cubic niobium (Nb) (Im3̄m), freestanding 1.52-nm-diameter nanowire oriented along the [100] direction, temperature 300 K, axial current flow, 33 atoms in the 1D unit cell by PBEsol + non-self-consistent spin-orbit coupling on rescaled r2SCAN geometries (remark: not checked against measurements; functionals differ widely on its moments; its moments gain little, and may vanish with more k-points; the k-mesh may miscount a channel) → ballistic electrical conductance for a chemical potential shift of -0.2 eV 27.6 G₀, ballistic electrical conductance for a chemical potential shift of -0.1 eV 24.7 G₀, ballistic electrical conductance for a chemical potential shift of +0.1 eV 22.7 G₀, ballistic electrical conductance for a chemical potential shift of +0.2 eV 23.0 G₀